First-principles data

At the r²SCAN level, YTiSbO$_{6}$ (space group P312, no. 149) shows a static dielectric constant of 20.
At the HSE06 level, AgBS$_{2}$ (space group I-42d, no. 122) shows a computed lowest direct bandgap of 3.14 eV.
According to r²SCAN, vanadium chromium manganese silicide (V$_{2}$CrMnSi) (space group P2$_{1}$2$_{1}$2$_{1}$, no. 19) has a net magnetic moment μ of 0.0 μ_B/atom.
At the r²SCAN level, NiCu$_{5}$Be$_{7}$ intermetallic (space group R3m, no. 160) shows a density of 6.05 g/cc, an energy relative to competing phases of 52 meV atom⁻¹, a cohesive energy per atom of 4.03 eV atom⁻¹ and a total DOS at the Fermi energy of 0.31 per eV per atom.